DFT results

When lone Pt adatom on a suspended 1H-MoS2 sheet, one layer thick, strained 2% in biaxial tension, with two nearest S vacancies on opposite surfaces (at the transition state for passing through) is calculated with r2SCAN+rVV10 (remark: the spin state depends on the k-mesh; the top is a crossing of two electronic states), the atomic moment of platinum by Hirshfeld analysis is 0.00 μ_B and the total magnetic moment is 0.0 μ_B.